DFT results

Formula & Space group & Theory & Remark & Result \\
\hline
triclinic ZnIn$_2$Te$_3$Se & P1 & r2SCAN and r2SCAN+rVV10 & signs depend on the cell's orientation & electro-optical coefficient r31 -0.51 pm/V; electro-optical coefficient r11 -0.48 pm/V; electro-optical coefficient r23 -0.48 pm/V; electro-optical coefficient r32 0.47 pm/V; electro-optical coefficient r33 -0.42 pm/V; electro-optical coefficient r22 0.30 pm/V \\
cubic BaLu$_2$O$_4$ & Fd$\bar{3}$m & hybrid DFT (HSE06) & - & clamped-ion dielectric permittivity ε(∞) 3.53; RI 1.88; Δn 0.000; reflectivity below the band gap 0.093; optical polarizability 12.8 Å³ per formula unit \\
langasite-type Ca$_3$Al$_3$NbSi$_2$O$_{14}$ & - & DFT (r2SCAN) & signs depend on the cell's orientation & ionic part of the EO coefficient r$_{11}$ 0.42 pm/V; ionic part of the EO coefficient r$_{41}$ -0.23 pm/V \\
orthorhombic Ca$_3$Te$_2$Se & Immm & hybrid DFT (HSE06) & - & clamped-ion dielectric permittivity ε(∞) 5.52; RI 2.35; Δn 0.004; reflectivity below the band gap 0.162; optical polarizability 25.7 Å³ per formula unit \\